DFT results

Within r²SCAN+rVV10, a lone Mg adatom at a step of Ni(100) whose edge runs along a close-packed row (remark: this method missed its lab check on metal adatoms) is found to have an adsorption energy at the step's foot, from the free atom (negative if bound) of -3.066 eV. Within HSE06, the point defect Cr$_{\mathrm{i}}$ in cristobalite-like germanium diselenide (I$\bar{4}$2d) (remark: this charge state isn't settled) is found to have a distance from the Cr atom to its nearest neighbour, Se (charge +2) of 2.51 Å, a distance from the Cr atom to its nearest neighbour, Se (charge +1) of 2.57 Å, a distance from the Cr atom to its nearest neighbour, Se (charge 0) of 2.51 Å, a distance from the Cr atom to its nearest neighbour, Se (charge -1) of 2.50 Å, a distance from the Cr atom to its nearest neighbour, Se (charge -3) of 2.40 Å and a distance from the Cr atom to its nearest neighbour, Ge (charge -4) of 2.45 Å. Within HSE06, oxygen vacancy in amorphous In–Zn–O (In:Zn = 2:1) (site-averaged (9 sites), O site coordinated by 3 In + 1 Zn, E$_F$ = E$_{CBM}$, reference ½O$_2$) (remark: a learned potential made the glass; not checked against measurements) is found to have a formation energy (charge +2) of 1.86 eV. Within r²SCAN-D4//ωB97X-D3(BJ), the gas-phase dissociative ionization e⁻ + PMe2(tBu) → PMe2 + tBu⁺ + 2 e⁻ (remark: not checked against measurements) is found to have a thermochemical threshold energy at 0 K of 9.19 eV. The band of the Mo-O stretch of O bonded to Mo (one mode per cell) at the reacting site after the step MoF6 → MoF5* + F* on clean monoclinic HfO$_2$($\bar{1}$11) surface (in-plane cell area of 1.3 nm²) was studied in rev-vdW-DF2 (remark: not checked against measurements; other bonds also changed, which the equation doesn't show; the product may have lower forms), where its infrared intensity (per cell, field normal to the surface) equals 6.2 km/mol. Within r2SCAN, WSi$_2$ (C11b) (211) twin boundary with Co on W sites (areal solute density 1/0.85 nm⁻²) (remark: not checked against measurements) is found to have a Rice-Wang change in the work of separation per solute atom (negative if embrittling) (solute at its most stable site on either fracture surface) of -1.60 eV, a change in the work of separation per area (solute at its most stable site on either fracture surface) of -0.30 J/m² and a free-surface segregation energy from a substitutional site in bulk WSi2 (negative if bound) (solute at its most stable site on either fracture surface) of -2.38 eV. Within HSE06 ΔSCF on r²SCAN geometries, the Va$_{\mathrm{B}}$-Si$_{\mathrm{B}}$ associate in hexagonal boron nitride (at the measured lattice, charge -2, atom: Si with 4 N at 1.64 to 1.92 Å, part of the defect) (remark: such values missed their lab check; the frozen core may make Si's shifts 10 to 20% too large) is found to have a core-level Si 2p binding-energy shift (relative to Si on B's site at charge +1) of -2.72 eV. the aqueous oxidation of the Si-Si bond of SiH(OSiH3)(SiH3)-SiH3 (a cluster model of silicon's native oxide) by H2O2 with F⁻ (stepwise oxidation mechanism, with 3 additional explicit waters, etchant as a preformed complex at 1 M) was studied in LC-ωPBE-D3(BJ)/SMD//B3LYP-D4 (remark: this method missed its lab check), where its Gibbs energy of the reactant complex relative to the separated reactants (25 °C) equals 25.5 kJ/mol, its Gibbs energy of the first transition state relative to the separated reactants (Si-O forms and H transfer, 25 °C) equals 47.2 kJ/mol, its Gibbs energy of the intermediate relative to the separated reactants (adduct, 25 °C) equals 47.8 kJ/mol, its Gibbs energy of the second transition state relative to the separated reactants (Si-O forms, Si-Si breaks, O-O breaks and H transfer, 25 °C) equals 100.0 kJ/mol and its Gibbs energy of the product complex relative to the separated reactants (25 °C) equals -497.6 kJ/mol. Within harmonic transition-state theory on optB88-vdW//rev-vdW-DF2, the reaction Ti(CH2)(CH3)Cp2* → Ti(CH3)Cp2* + CH2* on Si-terminated C49-TiSi2(021) (axes a < c < b) (remark: the same calculation in rev-vdW-DF2 missed its lab check on barriers) is found to have a log10 of the forward rate constant in s⁻¹ (200 °C) of 3.9, a log10 of the forward rate constant in s⁻¹ (300 °C) of 5.4, a log10 of the forward rate constant in s⁻¹ (400 °C) of 6.4 and a log10 of the backward rate constant in s⁻¹ (300 °C, per site at unit coverages) of 7.9. The reaction O(surface) + 2 HCl(g) → 2 Cl(surface) + H2O(g) on initially bare rutile GeO2(110), after replacing 3.7 O per nm² by 2 Cl each (1.07 nm² cell) was studied in RPBE//r²SCAN+rVV10 (remark: not checked against measurements; sensitive to the slab's thickness), where its mean reaction energy (from zero up to this coverage) equals 0.12 eV and its mean reaction energy (from 2.8 per nm² up to this coverage) equals 1.20 eV. Within HSE06, interstitial Au in 4H-SiC (P63mc) (4H polytype, charge 0, spin 1/2, about C1 symmetry, nucleus: C with 4 Si at 1.79 to 1.90 Å, 1.79 Å from the atom with the most spin) (remark: this charge is never the stable one) is found to have an isotropic ¹³C hyperfine coupling a of 29.2 MHz, an axial ¹³C hyperfine coupling b (A∥ = a + 2b) of 4.92 MHz, a net spin on the atom (in its Voronoi cell) of 0.048 electrons, a net s spin on the atom (in its PAW sphere) of 0.005 electrons and a net p spin on the atom (in its PAW sphere) of 0.022 electrons. Within rev-vdW-DF2, an ordered monolayer of the phosphonic acid C7H9O3P (R-PO(OH)2 → RPO3H* + H*, R = benzyl, H* on a surface anion) on clean monoclinic ZrO$_2$($\bar{1}$11) (1-molecule cell, 2.25 molecules/nm²) (remark: protons moved, so the layer isn't quite the equation's product) is found to have a mean number of bonds to the surface of 3 per molecule and a mean bond length from the molecule's O to the surface's Zr of 2.19 Å. The Va$_{\mathrm{Ga}}$-S$_{\mathrm{N}}$ associate in gallium nitride (GaN) (charge -2, Cs symmetry, atom: the defect's S, with 3 Ga as neighbours) was studied in r2SCAN, where its on-site force constant (stiffest axis, with all other atoms held) equals 16.2 eV/Å², its on-site force constant (middle axis, with all other atoms held) equals 15.7 eV/Å² and its on-site force constant (softest axis, with all other atoms held) equals 10.1 eV/Å². Within r²SCAN+rVV10//rev-vdW-DF2, Al(CH3CH(CH2)CH3)3 adsorbed on Al-terminated θ-CuAl2(001) precovered with 5.5 I per nm² (in-plane cell area 1.83 nm²) (remark: the same calculation in rev-vdW-DF2 missed its lab check on clean surfaces; it may split as it lands; the search may have missed a lower arrangement of the layer) is found to have an adsorption energy (negative if bound) of -0.89 eV. Within rev-vdW-DF2 + harmonic transition-state theory, S diffusion into the Si-terminated ZrSi$_2$(021) surface (cell axes ordered c < a < b, 1.6 S/nm², inward from its most stable site on the surface to its most stable site up to 2.58 Å deep) (remark: not checked against measurements) is found to have a log10 of the rate constant in s⁻¹ (200 °C) of -37.7, a log10 of the rate constant in s⁻¹ (300 °C) of -28.9 and a log10 of the rate constant in s⁻¹ (400 °C) of -22.7. A vacancy of Ti next to interstitial H in tetragonal SrTiO3 (I4/mcm) (charge -3, C1 but nearly Cs symmetry, local vibrational mode: the only one, mainly a stretch of O-H) was studied in HSE06 at r²SCAN's lattice (remark: the perfect host has unstable modes in r2SCAN), where its harmonic wavenumber equals 3686 cm-1. Within r²SCAN on HSE06 geometries, the point defect Ti$_{\mathrm{Ga}}$ in gallium phosphide (GaP) (charge 0, spin 1/2, about D2 symmetry, nucleus: Ga with 4 P at 2.36 Å, 3.87 Å from the atom with the most spin, mean of 4 alike) (remark: the isotropic part lacks core polarization; in a test radical the isotropic part was over 25% off the all-electron value) is found to have an isotropic ⁶⁹Ga hyperfine coupling a of 75.8 MHz and an axial ⁶⁹Ga hyperfine coupling b (A∥ = a + 2b) of 2.15 MHz. Within rev-vdW-DF2//r²SCAN+rVV10, a neutral Pb atom on Si's site in clean germanium-terminated silicon (001) surface, 2×1 (A = 2.36 nm² per surface cell) (remark: r2SCAN+rVV10 missed its lab check) is found to have a segregation energy from the ninth atomic layer to the second atomic layer (negative if favourable) of -0.73 eV, a segregation energy from the ninth atomic layer to the third atomic layer (between the dimer rows) (negative if favourable) of -0.35 eV, a segregation energy from the ninth atomic layer to the third atomic layer (under a dimer row) (negative if favourable) of -0.35 eV, a segregation energy from the ninth atomic layer to the fourth atomic layer (between the dimer rows) (negative if favourable) of -0.25 eV, a segregation energy from the ninth atomic layer to the fourth atomic layer (under a dimer row) (negative if favourable) of -0.06 eV and a segregation energy from the ninth atomic layer to the sixth atomic layer (negative if favourable) of -0.04 eV. Ru$_{50}$Ta$_{50}$ (amorphous) (from a melt-quench simulation) was studied in PBEsol (remark: a learned potential made the glass), where its density of states at the Fermi level equals 0.76 states/(eV atom). Within r²SCAN+rVV10 on rev-vdW-DF2 geometries, an ordered monolayer of the alkene C6H12 (Ge-H* + R-CH=CH2 → Ge-CH2CH2R*, R = butyl) on H-capped Ge(111) (every first-layer Ge bearing a single H) (remark: this kind of calculation missed its lab check) is found to have a packing density with the lowest energy per molecule (out of 3.61 and 4.81) of 4.81 molecules/nm². HfO$_2$:Y,Ge (P21/c monoclinic), Y on 12.5% and Ge on 6.25% of cation sites, compensating vacancies on 3.12% of O sites (cell and ions relaxed to zero stress, single Hf$_{26}$Y$_4$Ge$_2$O$_{62}$ SQS cell) was studied in PBEsol (remark: not checked against measurements), where its mean optical permittivity equals 4.79. An H atom (of a hydroxyl; nearest O at 0.984 and 1.82 Å; its O has Zn at 1.96 Å (which has 4 O), Zn at 2.06 Å (4 O), In at 2.22 Å (6 O)) at interstitial H (charge +1; as a hydroxyl; nearest metals Zn at 2.4 Å, Zn at 2.4 Å, In at 2.7 Å, In at 2.9 Å and Ga at 3.0 Å) in amorphous 3:1:1 indium-gallium-zinc oxide was studied in HSE06 on r²SCAN geometries (remark: such values missed their lab check, which had only other elements; a learned potential made the glass), where its quadrupole coupling C_Q of ²H equals 0.237 MHz and its field-gradient asymmetry η equals 0.06. the Si-H bond of Si(SiH$_3$)$_2$F-H, a model cluster for silicon, oxidized by aqueous H$_2$O$_2$ in the presence of F⁻ (stepwise oxidation mechanism, with 3 additional explicit waters, etchant as a preformed complex at 1 M) was studied in LC-ωPBE-D3(BJ)/SMD//B3LYP-D4 (remark: this method missed its lab check), where its Gibbs energy barrier at 25 °C (largest rise from the reactants or any minimum reached first, even off the path) equals 99.0 kJ/mol and its log10 of the Eyring rate per bond in s⁻¹ (25 °C, 1 mol/L of preassociated etchant) equals -4.5. Within rev-vdW-DF2, the band of the symmetric Rh-Si stretch of SiH bonded to three Rh (one mode per cell) at the reacting site after the step SiH2Cl* → SiH2* + Cl* (earlier: SiH2Cl2 dissociates at its bond to Cl) on Rh(111) with no preadsorbed species (in-plane cell area of 1.0 nm²) (remark: such values missed their lab check in r2SCAN+rVV10; the product may have lower forms) is found to have a harmonic wavenumber of 425 cm-1. The point defect H$_{\mathrm{i}}$ in calcium fluoride (CaF$_2$) (Fm$\bar{3}$m) (+1 charge state, mmm symmetry) was studied in PBEsol at r²SCAN's lattice, where its mean distance from H to 2 F neighbours (for the defect's H) equals 1.132 Å and its distance H···F (to the nearest acceptor that the defect's H faces) equals 1.133 Å. the aqueous oxidation of the Si-Ge bond of Si(OH)3-Ge(GeH3)3 (a cluster model of SiGe) by H2O2 (3 further explicit waters, etchant at 1 mol/L, multistep oxidation) was studied in PBE0-D3(BJ)/SMD//B3LYP-D4 (remark: this method missed its lab check; in ωB97M-V/SMD it lies below a neighboring minimum, so is no barrier from that side), where its Gibbs energy of the first transition state relative to the separated reactants (Si-O forms and H transfer, 25 °C) equals 65.2 kJ/mol. the cleavage of the Sn–O bond by aqueous HF$_2$⁻ in the Sn(OH)-OSnOH cluster model of SnO (3 additional explicit H₂O, etchant at 1 mol L⁻¹, path starting with binding of the new group at the metal center) was studied in ωB97M-V/C-PCM//B3LYP-D4 (remark: this method missed its lab check; no saddle was found, so a constrained structure stands in for it; includes the metal's uptake of water; the metal may hold too few waters; forms with a further bridge, which can be much lower, were left out), where its Gibbs energy of the third transition state relative to the separated reactants (Sn-O breaks, 25 °C) equals -98.1 kJ/mol. Ag at the Σ5 (310)[001] symmetric tilt grain boundary in bcc Mo (occupying Mo lattice sites, 3.19 solutes per nm²) was studied in PBEsol + Landauer transport (remark: the same calculation in r2SCAN missed its lab check on pure metals' clean boundaries; may not be converged), where its specific resistance added to the clean boundary's equals 0.406 fΩ m², its specific resistance equals 1.04 fΩ m², its mean electron reflection probability equals 56.9 % and its Landauer conductance per area equals 0.5453 ×10¹⁵ S/m². ferroelectric orthorhombic (Pca2_1) Hf$_{0.5}$Zr$_{0.5}$O$_2$(001) sandwiched between RuAl(110) electrodes under short-circuit conditions (8 cation planes thick, ordered, RuAl in the CsCl structure strained to the film, abrupt single-domain, cubic fluorite reference for P, 1/2 H excess per outermost cation at the top interface, P oriented away from the top interface) was studied in r²SCAN+rVV10 (remark: not checked against measurements; includes any change in the interface's reconstruction), where its energy change from the stoichiometric interface (relative to H2 at 0 K, uncorrected) equals -0.67 eV per H added. polar Pca2₁ HfO$_2$ containing Ca on 6.25% of cation sites together with compensating O-site vacancies on 3.12% of O sites ((001)-oriented film at +2% epitaxial strain, biaxial, one Hf$_{30}$Ca$_2$O$_{62}$ special quasirandom structure, uniform switching through the t-phase) was studied in r²SCAN+rVV10, where its mean travel of the anions relative to the cations equals 0.454 Å and its effective charge of an anion over its travel equals -1.86 e. Within transition-state theory on RPBE//r²SCAN+rVV10, the etch step FNO(g) → F (held as an anion, near the surface but with no covalent bond to it) + NO (near the surface, with no covalent bond to it), with none of the surface's bonds parted, where the NO is held as a cation (the first reaction of FNO near the Si-Si back bond of (*Si)2(*SiCl)SiCl) on Si(100)-2×1 with the dangling bond of every dimer atom saturated by one Cl (simulation cell of 1.18 nm²) (remark: r2SCAN+rVV10 missed its lab check on barriers; a lower path may exist; another bond may react more easily; the saddle may be that of another motion) is found to have a log10 of the rate of crossing the barrier in s⁻¹ (from the gas at 1 Torr, per free site, 25 °C) of -9.6, a log10 of the rate of crossing the barrier in s⁻¹ (from the gas at 1 Torr, per free site, 250 °C) of -4.7 and a log10 of the rate of crossing the barrier in s⁻¹ (from the gas at 1 Torr, per free site, 600 °C) of -1.9. The O$_{\mathrm{i}}$-Zr$_{\mathrm{Si}}$ associate in low quartz (silica) (charge +1, spin 1/2, about C1 symmetry, nucleus: O with 1 O at 1.31 Å and 1 Si at 1.71 Å, 1.31 Å from the atom with the most spin) was studied in HSE06, where its isotropic ¹⁷O hyperfine coupling a equals -34.6 MHz, its axial ¹⁷O hyperfine coupling b (A∥ = a + 2b) equals -59.8 MHz, its quadrupole coupling eQVzz/h of ¹⁷O equals -13.1 MHz, its field-gradient asymmetry η equals 0.48, its net spin on the atom (in its Voronoi cell) equals 0.321 electrons and its net s spin on the atom (in its PAW sphere) equals 0.006 electrons.